First-principles data

Formula	Case	Method	BE(Ir 4f7/2) relative to the Fermi edge with single-line experimental calibration [eV]	E$_{B}$(Ir 4f7/2) − E$_{B}$(substrate Ir 4f7/2) [eV]
(2×2)-O_fcc/Ir(111) at θ_O = 0.25	surface Ir atom (bonded to 9 Ir, and to O of the adsorbate; 1.2 Å below the adsorbate-free surface's top heavy atom) beside intact adsorbed HCOOH, coverage 0.98 per nm²	RPBE ΔSCF on r2SCAN+rVV10 geometries	60.50	-0.31